First-principles data

* the gas-phase ion-pair formation e⁻ + Nb(NtBu)(OH)3 → Nb(OH)3⁻ + NtBu⁺ (rearranged) + e⁻: B2GP-PLYP-D3(BJ)//ωB97X-D3(BJ) (remark: not checked against measurements; spin-contaminated) thermodynamic energy threshold E_thr at 0 K 11.75 eV
* gas-phase dissociative electron attachment e⁻ + GaMe(NEt2) → GaMe + NEt2⁻: ωB97M-V//ωB97X-D3(BJ) (remark: not checked against measurements) thermodynamic energy threshold E_thr at 0 K 0.76 eV